Sc5Ru4In intermetallic (space group P4/mmm), (110)-oriented surface, 6.8 Å film
functional: DFT-LDA
work function: 3.97 eV

MgYCu4 intermetallic (space group F-43m)
functional: r²SCAN
formation energy: -0.23 eV/atom

Pb5Sn3SSe7 (space group Pm), neutral Se-on-Pb antisite defect (Se_Pb) (site 2 of 5), 32-atom cell, from the pure elements
functional: PET-MAD-S 1.6 (machine-learned potential)
formation energy: 2.15 eV

NaCd4As3 (space group R-3m), (11-20) surface, 11.1 Å film
functional: SOGGA
density of states within about 0.2 eV of the Fermi level: 0.086 states/eV per atom

magnesium cadmium selenide (MgCd2Se3) (space group C2/m), (110)-oriented surface, 11.2 Å film
functional: GGA-PBEsol
computed smallest direct gap: 0.749 eV

CaSn2Bi2 intermetallic (space group Cmcm)
functional: GGA-PBEsol
shear modulus (Hill average): 15.01 GPa
Young's modulus (Hill average): 40.46 GPa
Poisson's ratio (Hill average): 0.348
longitudinal speed of sound in a polycrystal: 2.813 km/s
transverse speed of sound in a polycrystal: 1.359 km/s
elastic Debye temperature: 149.0 K

rhodium aluminum sulfide (RhAl3S6) (space group R-3)
functional: GGA-PBEsol
remark: without LO-TO splitting
highest zone-center phonon: 398 cm-1

Ga4AlN2P3, (11-20)-oriented slab, about 7 Å thick (on the ordered crystal's own axes), with As for the outermost P
functional: HSE
electron affinity: 3.83 eV

strontium yttrium rhodium antimonide (Sr2YRh4Sb3) (space group P-4m2)
functional: r²SCAN
lattice constant a: 4.456 Å
lattice constant c: 11.32 Å

Pb5SnSSe5 (space group P1), neutral S-on-Se antisite (site 3 of 5), 36-atom cell, from the pure elements
functional: TM
remark: doubtful: it includes the strain energy of another functional's geometry
formation energy: -0.01 eV

Hf3ZrNi4Ga2Sb2 (space group C2)
functional: GGA-PBEsol
formation energy: -0.71 eV/atom

MgSbSe2I(100) surface (space group C2/m), 6.6 Å film
functional: HSE
electron affinity: 4.40 eV

tungsten titanium molybdenum silicide (W2TiMoSi4) (space group Pmm2), In replacing Si (In_Si) (next to 4 Mo, 6 Si and 2 W), 1 in 16
functional: HSE
density of states within about 0.4 eV of the Fermi level: 0.360 states/eV per atom

AuCu8 intermetallic (space group I4/mmm)
functional: GGA-PBEsol
elastic constant C33: 209.1 GPa
elastic constant C44: 84.28 GPa
Poisson's ratio (Hill average): 0.352
longitudinal speed of sound in a polycrystal: 4.737 km/s
transverse speed of sound in a polycrystal: 2.261 km/s
elastic Debye temperature: 330.8 K

copper gallium aluminum oxide (Cu2GaAlO4) (space group P-3m1), Mg replacing Cu (Mg_Cu), 12.5% Mg
functional: GGA-PBEsol
remark: doubtful: the moment doesn't fit the electron count, so bands are partly filled on this k-mesh
net spin moment of the cell: 0.683 μB
largest spin moment on one atom: 0.055 μB

barium bismuth oxide (Ba5Bi2O2) (space group P4/mmm), neutral Bi monovacancy (V_Bi) (8-fold site), 36-atom cell
functional: r2SCAN+rVV10
remark: doubtful: the moment doesn't fit the electron count, so bands are partly filled on this k-mesh
net spin moment of the cell: 0.750 μB
largest spin moment on one atom: 0.016 μB